{"formula": "AlB7N8", "sg": "Cmm2", "xc": "GFN1-xTB (tight binding)", "remark": "doubtful", "CBM effective mass [m_0]": 1.20}